{"formula": "Hf2TiO6", "sg": "Pbcn", "case": "(010) surface", "xc": "r2SCAN", "surface formation energy [J m⁻²]": 1.32}
{"formula": "tetragonal Cu4Ag3(107)", "sg": "I4/mmm", "xc": "r2SCAN", "surface formation energy [J m⁻²]": 1.23}
{"formula": "MgPdCd", "sg": "P63/mmc", "case": "(10-12) surface", "xc": "r2SCAN", "remark": "perhaps lowered by a distortion", "surface formation energy [J m⁻²]": 1.02}
{"formula": "HfPtSi", "sg": "Pnma", "case": "(112) surface", "xc": "LDA", "surface formation energy [J m⁻²]": 2.29}
{"formula": "monoclinic AsSe2(311)", "sg": "C2/m", "xc": "r2SCAN+D4", "surface formation energy [J m⁻²]": 0.27}
{"formula": "cubic Ho3TlC(210)", "sg": "Pm-3m", "xc": "r2SCAN+rVV10", "surface formation energy [J m⁻²]": 1.78}
{"formula": "MgMoO4", "sg": "P-1", "case": "(110) surface", "xc": "r2SCAN", "surface formation energy [J m⁻²]": 0.72}
{"formula": "tetragonal Ga2SnTe(111)", "sg": "I-42d", "xc": "r2SCAN", "surface formation energy [J m⁻²]": 0.57}
{"formula": "SrY2O4", "sg": "Pnma", "case": "(100) surface", "xc": "r2SCAN+rVV10", "surface formation energy [J m⁻²]": 1.36}
{"formula": "Cd3Zn2TeSe4", "sg": "Imm2", "case": "(100) surface", "xc": "r2SCAN+rVV10", "surface formation energy [J m⁻²]": 0.43}
{"formula": "2H-AuAlO2(10-11)", "sg": "P63/mmc", "xc": "r2SCAN+U+rVV10", "remark": "may be polar", "surface formation energy [J m⁻²]": 1.63}
{"formula": "RhGaGe", "sg": "P21/m", "case": "(001) surface", "xc": "r2SCAN", "surface formation energy [J m⁻²]": 0.86}